First-principles data

compound	symmetry	case	functional	remark	result
ZrTiGe2O8	P2, No. 3	palladium incorporated on the germanium sublattice (Pd_Ge) (site 1 of 2), 1/4 substitution	PET-OMat-S (machine-learned potential)	-	energy of substitution 4.01 eV
OsTlCl6	R-3m, No. 166	-	LMBJ	-	maximum local spin moment 2.268 μ_B
HgZnS2	R3m	(11-20) surface, 5.9 Å film	DFT-HSE06	-	calculated electronic band gap 2.51 eV
CsMnBiCl6	P312	(11-20) surface, 6.8 Å film	DFT-r2SCAN	-	maximum local spin moment 4.392 μ_B
Cd4HgO5	C2/m, No. 12	-	DFT-HSE06	doubtful: it includes the strain energy of another functional's geometry	enthalpy of formation -0.84 eV per atom
OsClBr3	Cc, No. 9	iron incorporated on the osmium sublattice (Fe_Os), 1/6 substitution	DFT-r2SCAN	doubtful: it includes the strain energy of another functional's geometry	energy of substitution -1.95 eV
Ga3Al2P5(010) slab	Imm2, No. 44	9.6 Å thick	DFT (LDA)	-	CBM depth below vacuum 4.61 eV
C15 HfFe2	Fd-3m	Ta substituting for Hf, 25% Ta	DFT-r2SCAN	-	electronic density of states near the Fermi level (within about 0.4 eV) 0.556 states/eV per atom; near-E_F spin polarization -0.32 %; total magnetic moment per cell 14.86 μ_B; maximum local spin moment 2.434 μ_B